formula & symmetry & system & theory & remark & E$_{bind}$ (> 0 attractive, < 0 repulsive) [eV] \\
\hline
Cu & Fm$\bar{3}$m, no. 225 & Si_Cu–F_Cu defect pair, 108-site supercell, 3.97 Å apart, on lattice sites 3.57 Å apart, sharing no host neighbours & PBEsol on rescaled r2SCAN geometries & the same calculation in r2SCAN missed its lab check on indium's pairs in Cu and Ag & 0.096 \\